When Ta₃C₂ (space group No. 127) is calculated with AM05, the density of states within about 0.4 eV of the Fermi energy is 0.402 states/eV per atom.
When IrRh₅Si₄ (space group No. 12) is calculated with GGA-PBEsol, the density of states within about 0.4 eV of the Fermi energy is 0.249 states/eV per atom, the shear modulus (VRH average) is 100.8 GPa, the E_VRH is 264.6 GPa, the frequency of the highest optical mode at Γ in the computed cell is 441.5 1/cm, the mixing enthalpy with respect to P3̄m1 Ir₃Si₂ and P3̄m1 Rh₃Si₂ is 5.268 meV atom⁻¹ and the Poisson's ratio (Hill) is 0.313.
When MgMoRh₂ (space group No. 65) is calculated with SOGGA, the density of states within about 0.4 eV of the Fermi energy is 0.651 states/eV per atom.
We ran WC on Mg3Y6Al2In (space group Immm) (+3% shear strain between [010] and [001]) and found that its density of states within about 0.4 eV of the Fermi energy is 0.651 states/eV per atom.
When PdIn (space group R-3m) is calculated with WC, the density of states within about 0.4 eV of the Fermi energy is 0.357 states/eV per atom.
When NiAs-type IrSn is calculated with SCAN+rVV10, the density of states within about 0.4 eV of the Fermi energy is 0.464 states/eV per atom.
We ran GGA-PBEsol on LaGe₅ (space group No. 71) and found that its density of states within about 0.4 eV of the Fermi energy is 0.418 states/eV per atom.
When Pd₉AlSn₂ (space group No. 164) is calculated with GGA-PBEsol, the density of states within about 0.4 eV of the Fermi energy is 0.614 states/eV per atom, the shear modulus (VRH average) is 58.58 GPa, the E_VRH is 158.8 GPa, the frequency of the highest optical mode at Γ in the computed cell is 223.8 1/cm, the mixing enthalpy with respect to Pm3̄m Pd₃Sn and Pm3̄m Pd₃Al is 10.25 meV atom⁻¹ and the Poisson's ratio (Hill) is 0.356.
We ran HISS on Y₂InSc₃O₆ (space group No. 12) and found that its density of states within about 0.4 eV of the Fermi energy is 0.252 states/eV per atom and its mixing enthalpy with respect to R3̄m YScO₂ and R3̄m InScO₂ is 20.08 meV atom⁻¹.
When Ta₄GaGe (space group No. 97) is calculated with LDA, the density of states within about 0.4 eV of the Fermi energy is 0.599 states/eV per atom.
We ran TPSS on La₆Al₂CO (space group No. 225) and found that its density of states within about 0.4 eV of the Fermi energy is 0.607 states/eV per atom.
We ran PBEsol+SOC on NbCo₂ (space group No. 71) and found that its density of states within about 0.4 eV of the Fermi energy is 1.354 states/eV per atom, its maximum spin magnetic moment on a single atom is 0.841 μB and its largest magnitude of the atomic orbital moment μL is 0.056 μB.
When CaEuSn4 (space group P2/m) is calculated with GGA-PBEsol, the density of states within about 0.4 eV of the Fermi energy is 0.882 states/eV per atom, the spin polarization near EF is 81.75 %, the frequency of the highest optical mode at Γ in the computed cell is 173.7 1/cm, the maximum spin magnetic moment on a single atom is 6.877 μB and the mixing enthalpy with respect to P3̄m1 CaSn₂ and P3̄m1 EuSn₂ is 3.716 meV atom⁻¹.
When Ta₂NbCN₂ (space group No. 44) is calculated with r²SCAN+SOC, the density of states within about 0.4 eV of the Fermi energy is 0.228 states/eV per atom.
When In2Al4N5P (space group P3m1) (on the lattice of Ga2Al4N5P) is calculated with GGA-PBEsol, the density of states within about 0.4 eV of the Fermi energy is 0.062 states/eV per atom.
When spinel MgTi₂O₄ (+1% uniaxial strain along [001]) is calculated with r²SCAN+rVV10, the density of states within about 0.4 eV of the Fermi energy is 0.591 states/eV per atom.
When MnRh₂Sn (space group No. 139) is calculated with LDA, the density of states within about 0.4 eV of the Fermi energy is 0.396 states/eV per atom and the maximum spin magnetic moment on a single atom is 3.653 μB.
When BaSr2Ca3 (space group P4/mmm) is calculated with HSE, the density of states within about 0.4 eV of the Fermi energy is 1.205 states/eV per atom.
We ran r²SCAN on Sn₃SiGe₃C₃ (space group No. 8) and found that its density of states within about 0.4 eV of the Fermi energy is 0.190 states/eV per atom and its frequency of the highest optical mode at Γ in the computed cell is 680.9 1/cm.
When Nb₄Au (space group No. 87) is calculated with r²SCAN, the density of states within about 0.4 eV of the Fermi energy is 0.931 states/eV per atom and the frequency of the highest optical mode at Γ in the computed cell is 226.8 1/cm.
When cubic perovskite SrFeO3 (space group Pm-3m) is calculated with PBEsol+SOC, the density of states within about 0.4 eV of the Fermi energy is 0.256 states/eV per atom, the maximum spin magnetic moment on a single atom is 2.802 μB and the largest magnitude of the atomic orbital moment μL is 0.023 μB. Experiment gives SrFeO3 (Pm-3m) an ordered moment of 2.7 μB (cubic perovskite, for Fe, 77 K, stoichiometric, helical order).
We ran r²SCAN+SOC on La₃Y₃Zn₃AlGa₂ (space group No. 44) and found that its density of states within about 0.4 eV of the Fermi energy is 0.686 states/eV per atom.
We ran GGA-PBEsol on Ga₂Al₄N₃As₃ (space group No. 25) and found that its density of states within about 0.4 eV of the Fermi energy is 0.075 states/eV per atom.
We ran HSE03+SOC on WTiMo₂Te₈ (space group No. 25) (at 1.5 GPa) and found that its density of states within about 0.4 eV of the Fermi energy is 0.329 states/eV per atom.